First-principles data

Within DFT-HSE06, monoclinic MoNa₃O₃N [Cm] is found to have a theoretical band gap of 5.0 eV.
Tl3VO3S [P63] was studied in DFT-r2SCAN, where its net magnetization equals 0.0 μ_B/atom.
Cs2Te2O5 [Amm2] was studied in HSE06 with spin-orbit coupling, where its Rashba parameter at the conduction band minimum (HSE06) equals 0.56 eV Å, its uniaxial spin fraction at the CB edge (HSE06) equals 97 %, its HSE06 overall share of conduction-band-edge spins along a single axis equals 97 %, its valley splitting at the valence band maximum (HSE06) equals 0.000 meV and its HSE06+SOC band gap indirectness (E_dir − Eg) equals 0.00 eV.
Within DD-r2SCANH with spin-orbit coupling, orthorhombic Ga₃LiNa₂Te₆ [Fdd2] is found to have a theoretical band gap of 2.7 eV.
SrAu [Pm-3m] was studied in DFT-PBEsol, where its heat of formation equals -0.7 eV atom⁻¹.
orthorhombic GaZn₂NaO₄ [Pmn2₁] was studied in DFT-r2SCAN, where its mean atomic volume equals 12 Å3/atom.
hexagonal ordered W₀.₅Mo₀.₅Se₂ [P6̄m2] was studied in r2SCAN, averaged at 300 K, where its average hole effective mass equals 1.04 m_0.
YSn2TaO6 [Fm-3m] was studied in DFT-HSE06, where its theoretical band gap equals 2.6 eV.